Computed values

Calculations on the band of the bend of OH bonded to two Zn (mixed with the bend of OH bonded to Ga and In; the lower in wavenumber of 2 such; one mode per cell) at the reacting site after the step O-H* + O-WF5* → (O)2WF4* + HF (earlier: WF6 binds at O-H and loses F as HF) on amorphous InGaZnO4 with 6.9 OH per nm² (1.2 nm² cell) with rev-vdW-DF2 (remark: not checked against measurements; one small patch, and a learned potential made the glass; the product may have lower forms) yield an out-of-plane IR intensity per cell of 0.0 km/mol.